When YScAlN3 (space group C2/m) is calculated with MACE-MPA-0 (machine-learned potential), the shear modulus (Hill average) is 79.39 GPa, the Young's modulus (Hill average) is 207.1 GPa, the Poisson's ratio (Hill average) is 0.305, the longitudinal speed of sound in a polycrystal is 7.650 km/s, the transverse speed of sound in a polycrystal is 4.055 km/s and the elastic Debye temperature is 595.6 K.
We ran PET-OMat-S (machine-learned potential) on In₂SSe₃Zn (space group P1) and found that its shear modulus (Hill average) is 16.96 GPa, its Young's modulus (Hill average) is 42.83 GPa, its Poisson's ratio (Hill average) is 0.263, its longitudinal speed of sound in a polycrystal is 3.294 km/s, its transverse speed of sound in a polycrystal is 1.869 km/s and its elastic Debye temperature is 204.8 K.
We ran PET-OMAD-S (machine-learned potential) on CaInN (calcium indium nitride) (space group P4/nmm) and found that its shear modulus (Hill average) is 48.86 GPa, its Young's modulus (Hill average) is 120.7 GPa, its elastic constant C11 is 125.3 GPa, its elastic constant C12 is 49.50 GPa, its elastic constant C13 is 32.90 GPa and its elastic constant C33 is 215.4 GPa.
We ran PET-OMAD-S+D3(BJ) (machine-learned potential) on K4SSe (space group R-3m) and found that its shear modulus (Hill average) is 9.70 GPa, its Young's modulus (Hill average) is 25.32 GPa, its elastic constant C11 is 34.17 GPa, its elastic constant C12 is 15.34 GPa, its elastic constant C13 is 15.39 GPa and its elastic constant C33 is 33.47 GPa.
When Sn3GeSe8 (space group C2) is calculated with PBEsol, the shear modulus (Hill average) is 7.99 GPa, the Young's modulus (Hill average) is 20.12 GPa, the highest zone-centre vibration of the computed cell is 281.8 cm⁻¹, the energy of mixing from GeSe2 and SnSe2 in the I-42d structure is 0.515 meV/atom, the Poisson's ratio (Hill average) is 0.259 and the longitudinal speed of sound in a polycrystal is 2.224 km/s.
We ran PET-OMAD-S (machine-learned potential) on Zn2HgSbI3 (space group Pm) and found that its shear modulus (Hill average) is 6.14 GPa, its Young's modulus (Hill average) is 16.23 GPa, its Poisson's ratio (Hill average) is 0.321, its longitudinal speed of sound in a polycrystal is 2.081 km/s, its transverse speed of sound in a polycrystal is 1.068 km/s and its elastic Debye temperature is 107.1 K.
When Al₃Nb₂TaTi₃W₃ (space group Cmm2) is calculated with PET-OMAD-S (machine-learned potential), the shear modulus (Hill average) is 70.62 GPa, the Young's modulus (Hill average) is 184.5 GPa, the highest zone-centre vibration of the computed cell is 324.9 cm⁻¹, the energy of mixing from TiNbWAl and TiTaWAl in the P4mm structure is 0.204 meV/atom, the Poisson's ratio (Hill average) is 0.306 and the longitudinal speed of sound in a polycrystal is 5.083 km/s.
We ran PET-OMat-S (machine-learned potential) on Al₄As₄SZn (space group R3m) and found that its shear modulus (Hill average) is 38.20 GPa, its Young's modulus (Hill average) is 96.00 GPa, its elastic constant C11 is 122.9 GPa, its elastic constant C12 is 40.48 GPa, its elastic constant C13 is 32.71 GPa and its elastic constant C33 is 134.2 GPa.
When AsCsGe (space group P3m1) is calculated with PET-OMat-S (machine-learned potential), the shear modulus (Hill average) is 7.74 GPa, the Young's modulus (Hill average) is 21.02 GPa, the elastic constant C11 is 39.95 GPa, the elastic constant C12 is 16.77 GPa, the elastic constant C13 is 17.10 GPa and the elastic constant C33 is 40.87 GPa.
When the Zr-Cu-In compound Zr₆CuIn (space group Pm3̄) is calculated with PET-MAD-S 1.6 (machine-learned potential), the shear modulus (Hill average) is 46.51 GPa, the Young's modulus (Hill average) is 120.7 GPa, the elastic constant C11 is 175.3 GPa, the elastic constant C12 is 61.08 GPa, the elastic constant C44 is 40.52 GPa and the Poisson's ratio (Hill average) is 0.297.
We ran PET-OMAD-S (machine-learned potential) on the W-V-Pd compound WVPd₄ (space group P4/mmm) and found that its shear modulus (Hill average) is 87.03 GPa, its Young's modulus (Hill average) is 229.3 GPa, its elastic constant C11 is 361.0 GPa, its elastic constant C12 is 106.1 GPa, its elastic constant C13 is 162.4 GPa and its elastic constant C33 is 302.2 GPa.
We ran MACE-MPA-0 (machine-learned potential) on Ge₃S₂Se₃Sn₂ (space group R3m) (remark: doubtful: the cell is unstable against strain in DFT) and found that its shear modulus (Hill average) is 12.74 GPa, its Young's modulus (Hill average) is 33.23 GPa, its elastic constant C11 is 71.05 GPa, its elastic constant C12 is 23.80 GPa, its elastic constant C13 is 24.04 GPa and its elastic constant C33 is 22.37 GPa.